We ran rev-vdW-DF2 on the reaction CoCp2* → Co(Cp)* + (Cp)* on Co(0001) (remark: it probably has a faster way to split; the saddle is mainly another motion than the bond's breaking) and found that its cobalt-carbon distance in the activated complex (bond being broken) is 2.00 Å, its abs(ν$_{imag}$) at the TS, rigid slab is 62 cm^-1, its q$_{Bader}$(ads) at the TS is -0.39 e and its ZPE difference between transition state and initial state is -0.18 eV.